## Sn2Ge2Se3S, sheet
rev-vdW-DF2 results
remark: doubtful
ionization potential (IP): 4.9 eV